DFT results

| compound | symmetry | case | functional | remark | result | expt. |
|---|---|---|---|---|---|---|
| zirconium diboride | P6/mmm, #191 | - | r2SCAN | - | formation energy -1.07 eV atom⁻¹ | formation enthalpy = -78 kcal/mol (single crystal, 298.15 K) |
| Si(110) covered with hydrogen except at the reacting site | - | band of the wag of SiH2 bonded to Cl and Ge (one mode per cell) at the reacting site before the step SiH2Cl* → SiH* + HCl(g) (at two bonded surface atoms (Ge-SiH2Cl and Ge-H)), lateral cell size 1.3 nm² | r2SCAN+rVV10 | not checked against measurements; this method's intensities are noisy on Si and Ge, and weak ones by twofold or more | integrated IR absorption intensity per cell, polarised along the surface normal 120 km/mol | - |
| SiCl4 adsorbed on the bare (110) facet of Nb | - | adsorbed as the whole molecule, 0.81 per square nanometre | r2SCAN+rVV10 | at best metastable, as a reacted form is lower in r2SCAN+rVV10 | shortest bond from adsorbate Cl to surface Nb 2.87 Å; largest Δr(Si–Cl) upon adsorption 0.022 Å | - |
| a-SiO2 (4.1 OH/nm²) | - | reaction O-H* + Hf(NEtMe)4 → O-Hf(NEtMe)3* + HNEtMe (Hf(NEtMe)4 = tetrakis(ethylmethylamido)hafnium) at a full inhibitor layer of acetic acid (bound by AcOH + OH* → C2H3O2* + H2O; 3.4 per nm²), less one molecule per cell,, lateral cell area: 1.45 nm² | rev-vdW-DF2//r2SCAN+rVV10 | not checked against measurements; one patch of a glass that a learned potential made; the slab has a lower form | ΔE_rxn (separated reactants → adsorbed products) -1.88 eV | - |
| the gas-phase dissociative electron attachment e⁻ + SnCl3(OAc) → SnCl3⁻ + OAc | - | - | B2GP-PLYP-D3(BJ)//ωB97X-D3(BJ) | not checked against measurements | 0 K thermochemical threshold energy -0.54 eV | - |
| isolated neutral V–Ge diatomic system | - | lowest electronic state found, relative to the separated-atom limit | scalar-relativistic LDA | not checked against measurements | potential energy of interaction with the atoms 0.25 Å apart 7919.7 eV; potential energy of interaction with the atoms 0.3 Å apart 5136.1 eV; potential energy of interaction with the atoms 0.35 Å apart 3525.0 eV; potential energy of interaction with the atoms 0.4 Å apart 2496.3 eV; potential energy of interaction with the atoms 0.45 Å apart 1730.9 eV; potential energy of interaction with the atoms 0.5 Å apart 1225.0 eV | - |
| wurtzite AlN with C on 4.17% of the anion sites and O on 4.17% of the anion sites | - | stress-free, Al48C2N44O2 cell | r2SCAN+rVV10 | - | Q_Bader(Al), mean 2.50 e; Q_Bader(N), mean -2.50 e; Q_Bader(O), mean -1.80 e; Q_Bader(C), mean -3.09 e | - |
| gas-phase reaction V(NEt2)4 + NH3 → V(NH2)(NEt2)3 + HNEt2 | - | - | transition-state theory on ωB97M-V//PBE0-D3(BJ) | not checked against measurements; the barrier from the reactants' complex may be much higher | log10 k_eff (s⁻¹) per molecule at 100 Pa co-reactant pressure and 200 °C -7.7; log10 k_eff (s⁻¹) per molecule at 100 Pa co-reactant pressure and 300 °C -6.1; log10 k_eff (s⁻¹) per molecule at 100 Pa co-reactant pressure and 400 °C -4.9 | - |